First-principles data

Within r²SCAN, a neutral vacancy on the sulfur sublattice (V_S) in Cu2Li2S4Ti (I-42m, tetragonal) (36-atom cell, chemical potentials of the pure elements) is found to have a formation energy of 4.13 eV.

Within r²SCAN, a neutral lead antisite on the germanium site (Pb_Ge) (site 2 of 3) in PbGe4O9 (lead tetragermanate) (C2, monoclinic) (28-atom cell, chemical potentials of the pure elements) (remark: doubtful) is found to have a formation energy of 3.43 eV.

A neutral aluminum antisite on the indium site (Al_In) in Al4GaInSb6 (Pm, monoclinic) (48-atom cell, chemical potentials of the pure elements) was studied in PBEsol+D3(BJ) (remark: doubtful: it includes the strain energy of another functional's geometry), where its formation energy equals -0.01 eV.

Within HSE06, a neutral sulfur antisite on the tellurium site (S_Te) (site 3 of 4) in Cd6HgS3Te4 (R3m, rhombohedral) (42-atom cell, chemical potentials of the pure elements) (remark: doubtful: it includes the strain energy of another functional's geometry) is found to have a formation energy of -0.34 eV.